DFT results

When CuSc$_2$B$_4$O$_{10}$ in P2$_1$/c, #14 is calculated with r2SCAN, the atomic volume is 8.4 Å^3/atom. We ran r2SCAN on SnNb<sub>4</sub>B<sub>2</sub>P in P-6m2, hexagonal and found that its atomic volume is 15.3 Å^3/atom.